Calculated properties

Task: estimate the r²SCAN+rVV10 result for a freestanding ZrO2 membrane with (010) faces and 6 cation layers, derived from the polar oIII polymorph (Pca2_1) (polar axis c, 1×2 cell, bare) (remark: not checked against measurements; the k-mesh can miss a band edge).
Answer: E_EA from the bulk CB edge on the high-vacuum-level side of the film 3.96 eV and E_vac − E_CBM(bulk) at the face with the lower vacuum level 3.26 eV